Relaxed structures from a DFT study of Be on Al's site at the threading mixed (a+c) dislocation in AlN (P63mc)

They can include metastable forms and reference structures, such as a clean host or a free molecule. Learned potentials proposed many of the starting structures, and made any amorphous part.

The defect in the dipole's cell (Al335BeN336, charge -1), relaxed in r2SCAN:
672
Lattice="18.421 -18.8895 1.8583 18.7425 18.8895 -2.6399 0 0 9.9566" pbc="T T T"
N 22.89 11.661 -1.563
N 16.7 11.75 -1.484
Al 27.479 7.239 -1.411
N 19.825 11.646 -1.417
N 15.293 14.51 -1.374
Al 25.918 9.856 -1.277
N 18.46 14.41 -1.258
N 21.546 14.366 -1.291
Al 24.417 7.219 -1.088
Al 13.514 9.946 -1.148
Al 26.062 4.586 -1.046
Al 15.128 7.215 -1.001
Al 16.703 9.922 -0.952
Al 22.819 9.874 -1.015
Al 24.445 12.517 -1.03
N 20.378 17.093 -0.984
N 17.293 17.151 -0.978
Al 21.342 7.247 -0.924
Al 18.283 7.263 -0.895
Be 19.786 9.909 -0.875
Al 15.147 12.655 -0.94
Al 27.889 2.035 -0.766
Al 16.846 4.532 -0.797
Al 19.96 4.532 -0.77
Al 23.029 4.534 -0.844
Al 21.372 12.533 -0.841
Al 18.322 12.561 -0.811
Al 34.484 0.976 -0.651
Al 31.401 1.248 -0.676
Al 24.846 1.858 -0.669
Al 18.686 1.826 -0.573
Al 21.771 1.826 -0.597
Al 16.954 15.321 -0.612
Al 20.058 15.267 -0.589
Al 29.573 -0.486 -0.516
Al 23.592 -0.875 -0.371
Al 26.662 -0.798 -0.376
N 31.874 4.676 -0.303
Al 18.893 18 -0.284
Al 25.461 -3.561 -0.095
Al 9.438 0.449 -0.071
Al 33.413 3.701 -0.096
N 30.381 -4.284 -0.012
N 7.093 4.414 -0.014
Al 28.65 -3.457 0.126
Al 6.545 0.771 0.052
Al 3.487 0.858 0.057
Al 27.195 -6.242 0.198
Al 13.181 -3.683 0.238
N 28.982 4.643 0.328
N 8.837 7.103 0.309
Al 5.428 3.532 0.387
N 10.373 4.272 0.485
N 27.439 7.25 0.469
N 10.408 9.922 0.467
Al 30.363 -6.126 0.555
N 8.715 -4.67 0.629
Al 8.619 3.432 0.602
N 25.897 9.881 0.608
Al 11.767 -6.376 0.709
Al 30.551 3.871 0.728
Al 7.198 6.207 0.705
N 11.967 7.119 0.659
N 7.168 -7.275 0.784
N 26.053 4.561 0.835
N 24.412 7.213 0.8
N 13.521 9.949 0.769
N 32.626 -1.582 0.899
Al 29.014 6.402 0.885
N 15.128 7.195 0.913
N 19.776 9.913 0.948
N 22.851 9.895 0.879
N 24.409 12.562 0.859
Al 10.25 -9.022 0.974
Al 10.269 -3.883 0.996
N 13.682 4.411 0.969
N 23.046 4.51 1.049
Al 10.368 6.127 1.048
N 18.272 7.208 1.011
N 21.363 7.2 0.974
Al 27.465 9.008 1.036
N 16.66 9.933 0.958
N 15.153 12.677 0.97
Al 32.234 -3.407 1.098
N 27.939 1.957 1.117
N 16.859 4.497 1.112
N 19.977 4.506 1.131
N 18.279 12.625 1.094
N 21.37 12.601 1.059
Al 8.737 -6.419 1.198
N 5.814 -4.577 1.158
N 31.421 1.389 1.221
N 24.874 1.826 1.231
Al 11.946 8.977 1.201
N 34.492 1.031 1.255
N 12.503 1.609 1.335
N 15.611 1.762 1.32
N 18.707 1.801 1.329
N 21.795 1.803 1.304
Al 25.974 6.351 1.304
N 20.009 15.319 1.313
N 16.906 15.359 1.293
N 29.551 -0.526 1.355
Al 27.619 3.748 1.391
Al 13.565 6.263 1.421
Al 24.394 8.99 1.359
Al 13.525 11.785 1.363
N 7.79 -1.973 1.496
N 20.531 -0.908 1.541
N 23.612 -0.898 1.528
N 26.671 -0.834 1.518
Al 12.17 3.439 1.548
Al 22.917 6.316 1.536
Al 15.089 9.029 1.456
Al 18.248 9.033 1.534
Al 21.3 9.009 1.501
Al 22.897 11.651 1.527
N 4.716 -1.842 1.598
N 11.322 -1.332 1.636
N 14.356 -0.996 1.641
N 17.445 -0.919 1.576
Al 34.257 -0.807 1.597
Al 24.612 3.639 1.642
Al 16.726 6.325 1.594
Al 19.839 6.323 1.627
Al 16.698 11.726 1.586
Al 19.822 11.661 1.603
N 18.847 18.048 1.615
N 22.32 -14.39 1.711
N 19.204 -14.341 1.726
Al 7.371 -3.755 1.723
N 22.351 -3.617 1.746
Al 31.313 -0.51 1.749
Al 15.331 3.587 1.722
Al 15.265 14.455 1.688
N 19.25 -3.614 1.764
N 25.483 -3.589 1.813
N 9.412 0.481 1.792
Al 18.456 3.62 1.778
Al 21.55 3.618 1.754
N 33.389 3.782 1.775
Al 21.53 14.345 1.789
Al 18.438 14.38 1.812
Al 18.831 -17.989 1.939
N 16.152 -14.272 1.884
N 20.933 -11.687 1.876
N 24.08 -11.735 1.936
N 22.552 -9.018 1.943
N 20.944 -6.316 1.886
N 24.07 -6.319 1.927
N 16.18 -3.635 1.871
N 6.554 0.812 1.942
Al 23.377 0.923 1.945
Al 26.476 1.001 1.884
Al 29.576 1.385 1.915
N 17.837 -11.646 1.975
N 19.433 -8.991 1.965
N 17.847 -6.308 1.969
Al 4.375 -3.659 1.97
N 28.666 -3.467 2.023
Al 14.132 0.836 2.016
N 3.505 0.891 1.956
Al 17.203 0.901 1.997
Al 20.288 0.911 1.981
Al 33.036 2 2.027
N 16.346 -8.98 2.135
N 25.697 -9.024 2.066
N 27.22 -6.256 2.108
N 13.156 -3.759 2.105
Al 17.276 17.111 2.096
Al 20.353 17.062 2.091
Al 20.729 -15.303 2.212
N 14.771 -11.609 2.248
N 14.782 -6.342 2.189
Al 19.024 -1.8 2.217
Al 22.109 -1.797 2.194
Al 25.201 -1.758 2.208
Al 28.294 -1.624 2.208
Al 11.172 0.521 2.18
Al 17.661 -15.265 2.292
Al 15.953 -1.823 2.289
Al 9.485 -1.494 2.334
Al 6.333 -1.027 2.275
Al 3.231 -0.935 2.327
N 5.449 3.568 2.295
Al 22.475 -12.619 2.427
Al 20.822 -4.504 2.387
Al 23.942 -4.494 2.412
Al 12.902 -1.968 2.399
Al 19.375 -12.584 2.452
Al 20.987 -9.903 2.517
N 13.27 -8.974 2.45
Al 19.41 -7.198 2.532
Al 22.512 -7.209 2.504
N 30.407 -6.129 2.478
Al 17.746 -4.505 2.461
N 8.629 3.432 2.491
N 30.416 3.71 2.499
Al 16.319 -12.539 2.642
Al 17.903 -9.88 2.623
Al 24.109 -9.929 2.563
Al 25.654 -7.192 2.611
N 11.718 -6.344 2.588
Al 27.121 -4.407 2.561
Al 8.186 1.588 2.648
N 7.224 6.225 2.614
N 11.728 -11.599 2.667
Al 16.348 -7.203 2.697
Al 14.722 -4.551 2.658
Al 5.104 1.736 2.653
Al 2.021 1.794 2.654
Al 27.252 -9.943 2.758
N 10.146 -3.662 2.768
Al 31.96 4.606 2.809
N 28.959 6.363 2.767
Al 14.842 -9.856 2.882
N 10.207 -8.998 2.856
Al 28.805 -7.115 2.872
N 27.424 8.982 2.921
Al 13.296 -12.486 3.038
Al 13.298 -7.21 3.012
N 32.169 -3.428 2.975
Al 7.098 4.373 3.048
N 10.42 6.126 2.971
N 8.689 -6.364 3.077
Al 11.704 -4.555 3.103
Al 30.434 -4.297 3.077
N 11.974 8.964 3.119
N 25.928 6.314 3.192
Al 11.787 -9.856 3.265
N 27.523 3.673 3.257
N 13.586 6.244 3.332
N 24.368 8.969 3.251
N 13.543 11.795 3.281
Al 10.26 -7.25 3.448
N 12.146 3.449 3.44
Al 29.089 4.62 3.445
N 22.886 6.282 3.433
Al 8.811 7.09 3.37
N 15.094 9.022 3.369
N 21.309 8.984 3.416
N 22.888 11.659 3.419
N 34.219 -0.766 3.489
N 24.551 3.593 3.535
N 16.713 6.302 3.501
N 19.815 6.295 3.529
N 18.218 9.014 3.456
Al 10.386 9.915 3.529
N 16.704 11.747 3.497
N 19.826 11.702 3.518
N 7.279 -3.667 3.59
N 31.294 -0.524 3.619
N 15.305 3.562 3.629
Al 10.428 4.3 3.572
Al 27.482 7.238 3.567
N 15.294 14.51 3.604
Al 8.829 -4.629 3.745
N 18.42 3.588 3.682
N 21.504 3.579 3.653
Al 11.955 7.13 3.719
Al 25.927 9.855 3.702
N 18.459 14.421 3.719
N 21.547 14.376 3.686
N 18.847 -17.953 3.841
N 23.329 0.88 3.847
N 26.429 0.953 3.787
N 29.533 1.328 3.804
Al 13.507 9.946 3.831
Al 7.21 -7.26 3.881
N 4.316 -3.601 3.864
N 14.105 0.799 3.912
N 17.167 0.864 3.897
N 20.244 0.872 3.882
N 33.024 2.049 3.907
Al 26.064 4.585 3.933
Al 24.426 7.214 3.891
Al 24.449 12.518 3.948
Al 32.629 -1.655 3.969
Al 13.663 4.457 4.03
Al 15.119 7.21 3.978
Al 16.668 9.92 4.027
Al 22.856 9.871 3.962
Al 15.144 12.656 4.038
N 20.378 17.096 3.994
N 17.292 17.154 4.001
N 20.745 -15.274 4.114
N 18.983 -1.836 4.117
N 22.071 -1.833 4.095
N 25.168 -1.799 4.11
N 28.255 -1.683 4.104
N 11.155 0.552 4.056
Al 23.033 4.529 4.135
Al 18.263 7.232 4.086
Al 21.361 7.219 4.057
Al 19.783 9.898 4.058
Al 21.389 12.561 4.142
N 17.666 -15.23 4.187
N 15.912 -1.863 4.186
N 9.427 -1.385 4.236
N 6.278 -0.969 4.178
N 3.177 -0.882 4.229
Al 27.89 2.034 4.212
Al 16.841 4.524 4.183
Al 19.959 4.528 4.208
Al 18.307 12.592 4.173
N 19.374 -12.563 4.349
N 22.487 -12.596 4.33
Al 5.823 -4.601 4.254
N 20.792 -4.528 4.288
N 23.926 -4.517 4.32
N 12.883 -2.023 4.279
Al 34.483 0.977 4.327
Al 31.401 1.249 4.303
Al 24.846 1.856 4.31
N 20.981 -9.894 4.418
N 19.386 -7.207 4.428
N 22.503 -7.217 4.408
N 17.705 -4.534 4.355
Al 12.505 1.676 4.405
Al 15.595 1.797 4.394
Al 18.686 1.825 4.405
Al 21.771 1.825 4.381
Al 16.951 15.328 4.367
Al 20.059 15.276 4.392
N 16.304 -12.514 4.528
N 17.883 -9.872 4.515
N 24.119 -9.924 4.471
N 25.661 -7.204 4.525
N 14.662 -4.587 4.543
N 27.117 -4.442 4.478
Al 29.573 -0.486 4.462
N 8.136 1.652 4.54
Al 17.364 -17.045 4.568
N 16.307 -7.216 4.587
Al 7.736 -2.048 4.594
Al 20.51 -0.886 4.618
Al 23.592 -0.875 4.607
Al 26.662 -0.799 4.602
N 1.977 1.84 4.554
N 5.063 1.786 4.553
N 27.276 -9.954 4.675
Al 4.684 -1.877 4.675
Al 11.29 -1.213 4.731
Al 14.343 -0.952 4.717
Al 17.429 -0.891 4.654
N 31.873 4.676 4.675
Al 18.893 18.003 4.696
Al 19.243 -14.377 4.808
Al 22.342 -14.421 4.785
N 14.805 -9.862 4.768
N 28.832 -7.134 4.791
Al 19.238 -3.595 4.842
Al 22.332 -3.597 4.819
N 13.254 -12.501 4.917
N 13.243 -7.236 4.897
Al 25.461 -3.561 4.883
Al 9.437 0.449 4.907
Al 33.413 3.702 4.883
Al 16.212 -14.313 4.976
Al 20.948 -11.701 4.954
Al 24.077 -11.748 5.004
Al 19.445 -8.989 5.046
Al 22.548 -9.016 5.017
Al 20.938 -6.303 4.963
Al 24.054 -6.303 5
N 11.623 -4.635 4.972
N 30.381 -4.284 4.966
Al 16.178 -3.607 4.956
Al 6.545 0.771 5.03
Al 3.486 0.859 5.036
N 7.093 4.414 4.964
Al 17.872 -11.661 5.061
N 11.743 -9.878 5.147
Al 25.68 -9.024 5.133
Al 17.853 -6.295 5.052
Al 28.65 -3.457 5.104
Al 16.373 -8.978 5.224
Al 27.195 -6.242 5.176
Al 13.181 -3.683 5.216
Al 14.825 -11.631 5.341
N 10.206 -7.28 5.328
Al 14.803 -6.321 5.283
N 28.982 4.643 5.307
N 8.837 7.103 5.288
Al 5.428 3.533 5.366
N 27.438 7.251 5.447
N 10.41 9.922 5.446
Al 13.312 -8.987 5.545
Al 30.362 -6.126 5.533
N 10.373 4.272 5.463
N 8.715 -4.67 5.607
Al 8.619 3.432 5.581
N 11.968 7.118 5.637
N 25.892 9.881 5.587
Al 11.767 -6.376 5.687
Al 30.551 3.872 5.707
Al 7.198 6.207 5.683
N 13.524 9.949 5.748
Al 11.786 -11.626 5.766
N 7.169 -7.276 5.762
N 26.053 4.561 5.813
N 24.411 7.213 5.778
N 24.406 12.56 5.835
N 32.626 -1.582 5.877
N 13.683 4.412 5.948
Al 29.013 6.402 5.864
N 15.129 7.195 5.891
N 16.671 9.925 5.935
N 19.776 9.906 5.945
N 22.838 9.888 5.855
N 15.155 12.675 5.946
Al 10.252 -9.022 5.953
Al 10.269 -3.883 5.975
N 23.045 4.511 6.028
Al 10.368 6.127 6.026
N 18.272 7.217 5.99
N 21.362 7.209 5.953
Al 27.462 9.008 6.016
N 21.36 12.591 6.039
N 5.814 -4.577 6.136
Al 32.232 -3.408 6.076
N 27.939 1.957 6.096
N 16.86 4.498 6.09
N 19.977 4.506 6.107
N 18.289 12.615 6.075
Al 8.738 -6.42 6.176
N 34.492 1.032 6.234
N 31.421 1.39 6.199
N 24.874 1.826 6.209
Al 11.947 8.977 6.181
N 29.551 -0.526 6.334
N 12.503 1.609 6.313
N 15.611 1.763 6.299
N 18.707 1.801 6.308
N 21.795 1.803 6.282
Al 25.973 6.351 6.284
Al 24.388 8.989 6.343
Al 13.526 11.785 6.343
N 20.009 15.318 6.292
N 16.908 15.355 6.271
Al 27.618 3.748 6.37
Al 13.566 6.263 6.401
Al 15.093 9.028 6.44
N 17.321 -16.999 6.465
N 7.79 -1.973 6.474
N 20.531 -0.907 6.52
N 23.612 -0.898 6.507
N 26.67 -0.834 6.496
Al 12.171 3.439 6.527
Al 22.916 6.317 6.52
Al 22.895 11.648 6.508
N 4.717 -1.84 6.577
N 11.321 -1.332 6.615
N 14.357 -0.996 6.619
N 17.445 -0.919 6.555
Al 34.256 -0.804 6.576
Al 24.611 3.639 6.621
Al 16.728 6.327 6.579
Al 19.839 6.322 6.61
Al 18.248 9.029 6.595
Al 21.303 9.004 6.56
Al 16.699 11.722 6.568
N 18.847 18.047 6.593
N 22.32 -14.39 6.69
N 19.204 -14.341 6.704
Al 7.372 -3.755 6.701
N 19.25 -3.614 6.742
N 22.351 -3.617 6.724
Al 31.313 -0.51 6.727
Al 15.332 3.588 6.702
Al 21.55 3.618 6.733
Al 19.823 11.653 6.663
Al 15.265 14.453 6.667
N 16.179 -3.635 6.849
N 25.483 -3.589 6.792
N 9.412 0.481 6.77
Al 18.457 3.621 6.758
N 33.388 3.783 6.754
Al 21.528 14.339 6.772
Al 18.44 14.375 6.796
Al 18.831 -17.988 6.917
N 16.152 -14.272 6.862
N 20.933 -11.687 6.854
N 24.08 -11.735 6.914
N 19.433 -8.991 6.943
N 22.552 -9.018 6.921
N 17.847 -6.308 6.947
N 20.944 -6.316 6.864
N 24.07 -6.319 6.906
N 6.554 0.812 6.92
N 3.505 0.892 6.934
Al 23.377 0.923 6.924
Al 26.476 1.001 6.863
Al 29.576 1.385 6.893
N 17.837 -11.646 6.953
N 25.697 -9.024 7.045
Al 4.378 -3.654 6.95
N 28.666 -3.467 7.002
Al 14.133 0.836 6.994
Al 17.204 0.902 6.976
Al 20.288 0.911 6.96
Al 33.036 2.001 7.006
N 16.346 -8.98 7.113
N 27.221 -6.256 7.087
N 13.156 -3.759 7.084
Al 17.277 17.108 7.075
Al 20.353 17.06 7.07
Al 20.729 -15.303 7.19
N 14.77 -11.609 7.227
N 14.782 -6.342 7.168
Al 19.025 -1.8 7.196
Al 22.109 -1.797 7.172
Al 25.201 -1.758 7.186
Al 28.294 -1.625 7.187
Al 11.172 0.521 7.159
Al 17.661 -15.264 7.27
Al 15.953 -1.823 7.268
Al 9.485 -1.494 7.312
Al 6.334 -1.026 7.253
Al 3.231 -0.933 7.306
N 5.449 3.569 7.273
Al 19.374 -12.584 7.431
Al 22.475 -12.619 7.405
N 13.27 -8.974 7.429
Al 17.746 -4.505 7.439
Al 20.822 -4.504 7.365
Al 23.943 -4.494 7.391
Al 12.902 -1.968 7.377
Al 20.987 -9.903 7.496
Al 24.11 -9.929 7.541
Al 19.41 -7.198 7.51
Al 22.512 -7.209 7.482
N 30.408 -6.13 7.456
Al 27.121 -4.407 7.54
N 8.629 3.432 7.47
N 30.415 3.711 7.478
Al 16.319 -12.539 7.62
N 11.728 -11.599 7.646
Al 17.903 -9.88 7.601
Al 25.654 -7.192 7.59
N 11.718 -6.344 7.567
Al 14.722 -4.551 7.637
Al 8.187 1.588 7.627
Al 5.104 1.736 7.631
Al 2.021 1.795 7.633
N 7.225 6.225 7.593
Al 27.252 -9.943 7.737
Al 16.348 -7.203 7.676
N 10.145 -3.663 7.746
N 28.957 6.364 7.745
N 10.205 -8.998 7.834
Al 31.959 4.607 7.788
Al 14.841 -9.856 7.86
Al 28.806 -7.115 7.85
N 10.421 6.127 7.949
N 27.42 8.983 7.9
Al 13.296 -12.486 8.017
Al 13.297 -7.21 7.991
N 32.17 -3.429 7.953
Al 7.098 4.373 8.027
N 8.687 -6.365 8.056
Al 11.704 -4.555 8.082
Al 30.435 -4.298 8.056
N 11.976 8.964 8.098
Al 11.786 -9.855 8.244
N 27.521 3.674 8.235
N 25.924 6.316 8.171
N 24.356 8.974 8.231
N 13.589 6.245 8.312
Al 8.812 7.09 8.348
N 15.102 9.026 8.349
N 13.543 11.796 8.259
Al 10.259 -7.25 8.427
N 12.148 3.45 8.419
Al 29.088 4.621 8.424
N 22.877 6.288 8.413
N 21.262 9.011 8.437
N 34.22 -0.768 8.468
N 24.549 3.595 8.513
N 16.721 6.309 8.482
N 19.814 6.291 8.505
N 18.261 9.042 8.476
Al 10.388 9.915 8.507
N 7.277 -3.668 8.568
N 31.294 -0.525 8.598
N 15.308 3.565 8.608
N 21.503 3.579 8.631
Al 10.429 4.301 8.551
Al 8.828 -4.629 8.724
N 18.422 3.587 8.661
Al 11.958 7.131 8.698
N 18.846 -17.951 8.819
N 4.314 -3.604 8.842
N 23.329 0.88 8.825
N 26.429 0.954 8.766
N 29.533 1.328 8.782
Al 7.209 -7.26 8.86
Al 32.629 -1.656 8.948
N 14.106 0.8 8.89
N 17.167 0.864 8.875
N 20.244 0.872 8.861
N 33.024 2.049 8.886
N 11.155 0.552 9.035
Al 13.665 4.458 9.008
N 20.745 -15.273 9.093
N 18.983 -1.836 9.095
N 22.071 -1.833 9.074
N 25.168 -1.799 9.088
N 28.255 -1.683 9.083
N 17.666 -15.229 9.166
Al 5.822 -4.604 9.234
N 15.912 -1.863 9.164
N 9.427 -1.385 9.215
N 6.278 -0.97 9.157
N 3.177 -0.883 9.207
N 19.374 -12.563 9.327
N 22.487 -12.596 9.308
N 17.705 -4.534 9.333
N 20.792 -4.528 9.266
N 23.926 -4.517 9.298
N 12.884 -2.023 9.257
N 20.981 -9.894 9.396
N 24.119 -9.923 9.449
N 19.386 -7.207 9.407
N 22.503 -7.217 9.387
Al 12.505 1.677 9.383
Al 15.597 1.799 9.372
Al 17.364 -17.044 9.546
N 16.303 -12.514 9.507
N 17.883 -9.872 9.493
N 25.661 -7.204 9.503
N 14.662 -4.587 9.521
N 27.117 -4.442 9.457
N 8.136 1.652 9.518
N 1.977 1.84 9.533
N 5.063 1.785 9.531
N 16.307 -7.215 9.565
Al 7.736 -2.048 9.572
Al 17.429 -0.891 9.632
Al 20.51 -0.886 9.597
N 27.277 -9.954 9.654
N 14.804 -9.861 9.746
Al 4.684 -1.878 9.654
Al 11.291 -1.213 9.709
Al 14.343 -0.951 9.695
Al 19.243 -14.376 9.786
Al 22.342 -14.42 9.763
N 28.832 -7.134 9.769
Al 19.238 -3.594 9.82
Al 22.332 -3.597 9.798
N 13.253 -12.501 9.895
Al 20.948 -11.7 9.932
N 13.243 -7.236 9.875
Al 20.938 -6.303 9.941
Al 16.178 -3.607 9.934
Al 16.212 -14.313 9.955
Al 17.872 -11.661 10.039
Al 24.077 -11.748 9.983
Al 19.445 -8.989 10.024
Al 22.548 -9.016 9.995
Al 17.853 -6.295 10.03
Al 24.054 -6.303 9.978
N 11.623 -4.635 9.951
N 11.742 -9.878 10.126
Al 25.68 -9.024 10.112
Al 16.373 -8.978 10.202
Al 14.825 -11.631 10.32
N 10.206 -7.279 10.307
Al 14.802 -6.321 10.262
Al 13.311 -8.986 10.523
Al 11.785 -11.626 10.744
N 17.321 -16.999 11.444
